First-principles data

When monoclinic ordered Sc0.5Ga0.5N (Cm, No. 8) ((001) plane strained biaxially by -1.5%) is calculated with LDA, the volume is 11.8 Å³/atom.
When orthorhombic NbOTe (Cmmm, No. 65) is calculated with PBE, the volume is 18.9 Å³/atom.